KAgHgCl$_{4}$ (#11) by r²SCAN+rVV10 -> shortest Hg–Cl distance 2.43 angstrom, shortest Ag–Cl distance 2.54 angstrom, shortest K–Cl distance 3.06 angstrom
BaAg2AuIn (Imm2) by r2SCAN -> shortest Ag–Au distance 2.78 angstrom, distance between nearest silver atoms 2.81 angstrom, shortest Au–In distance 2.84 angstrom, shortest Ba–Au distance 3.46 angstrom
CsYCdBr$_{6}$ (#149) by r²SCAN+rVV10 -> shortest Cd–Br distance 2.78 angstrom, shortest Y–Br distance 2.80 angstrom, shortest Cs–Br distance 3.56 angstrom
Ca$_{2}$AgIn$_{7}$ (#115) by r2SCAN -> distance between nearest indium atoms 2.76 angstrom, shortest Ag–In distance 2.86 angstrom, shortest Ca–In distance 3.49 angstrom